Crystal; System; Theory; Remark; Binding energy E_b of the fluorine 1s level with respect to the vacuum level of the surface without adsorbates (calibrated to one measured line) [eV]
hydroxylated m-HfO₂(001) at a bridging OH coverage of 7.6 nm⁻²; "F atom (in ClF2; bonded to Cl) of reacted ClF3 (split into ClF2 (on Hf and O) and F (on Hf)), coverage = 0.95/nm2"; HSE06 ΔSCF on r2SCAN+rVV10 geometries; "its lab check passed, but had no case like this; other products may be lower; less sure, as electrons probably drifted into a level that the hole pulls down"; 691.45